We ran r2SCAN+D3(BJ) on InSbS3 in C2/m, monoclinic (remark: without LO-TO splitting) and found that its highest phonon wavenumber at q = 0 (without LO–TO splitting) is 322 cm-1.

We ran HSE06 on Au2AgSb2Sn in P-4m2, tetragonal and found that its ΔE_f is 0.01 eV per atom.

When SiC (silicon carbide) in P-6m2, hexagonal (+1% [11-20] uniaxial strain) is calculated with GFN1-xTB (tight binding), the computed direct gap E_g,dir is 2.260 eV. When unstrained SiC (cubic, F-43m) is measured, the smallest direct gap is 6.0 eV (300 K).

We ran HSE06 on AcCuSeO6 in P312, trigonal and found that its ρ is 6.678 g/cm^3, its average nearest-neighbor distance ⟨d_NN⟩ is 1.887 angstrom, its lattice parameter a is 5.010 angstrom, its lattice constant c is 5.324 angstrom and its average Se-site bond length (6 nearest neighbors) is 1.787 angstrom.

We ran sX-LDA on AcRhH6 in R-3m (remark: without LO-TO splitting) and found that its highest phonon wavenumber at q = 0 (without LO–TO splitting) is 2040 cm-1.

We ran MACE-MPA-0 (machine-learned potential) on In2Ga2AsP2Sb in P2, monoclinic (-2% isotropic strain within the (100) plane) and found that its lowest optical phonon frequency at Γ (imaginary shown as negative) is 53.30 cm-1.

We ran optPBE-vdW on MoNi3Al2 in P4/mmm, tetragonal and found that its computed band gap is 0.00 eV.

When LiScPtSn in F-43m, cubic is calculated with PBEsol, the lowest optical phonon frequency at Γ (imaginary shown as negative) is 139.7 cm-1, the direction-averaged lattice contribution to the thermal conductivity at 300 K is 7.171 W m-1 K-1, the isotopically pure lattice thermal conductivity κ_pure at 300 K, averaged over x, y and z is 7.297 W m-1 K-1, the average high-frequency dielectric constant is 17.62, the isotropically averaged refractive index n(λ → ∞) is 4.198 and the optical birefringence (extraordinary minus ordinary) is 0.000.

We ran r2SCAN+rVV10 on GeSb2Te4 (GST124) in R3m, rhombohedral (+2% [11-20] uniaxial strain) and found that its lowest optical phonon frequency at Γ (imaginary shown as negative) is 34.33 cm-1.

We ran r2SCAN on AuCu2In in P4/mmm (remark: doubtful) and found that its ⟨v_F⟩ is 11.79 10⁵ m/s.

We ran PET-OMat-S (machine-learned potential) on CaPb4S5 in I4/m and found that its arithmetic mean of the Voigt and Reuss shear moduli is 28.23 GPa, its Young's modulus E in the Hill approximation is 71.94 GPa, its second-order elastic constant C11 is 110.5 GPa, its second-order elastic constant C12 is 29.98 GPa, its second-order elastic constant C13 is 17.72 GPa and its second-order elastic constant C33 is 126.2 GPa.

When NaAcSbH in P-6m2 is calculated with r2SCAN+SOC, the computed band gap is 1.01 eV.

We ran r2SCAN on K6OTe2 in Fm-3m, cubic and found that its static relative permittivity is 8.8.

We ran PBEsol on Ba2Au2SnSbGe4 in Amm2, orthorhombic and found that its ΔE_f is -0.51 eV per atom.

We ran PBEsol on CaPtP in P-6m2, hexagonal and found that its bulk resistivity at room temperature is 22.6 μΩ·cm.

When EuMn2Sb2 in P-3m1, trigonal is calculated with HSE06 (remark: not the ground state; doubtful), the mean atomic volume is 29.1 Å³/atom.